We ran GGA-PBEsol on WSiC2 in P63mc and found that its formation energy per atom is 0.30 eV/atom.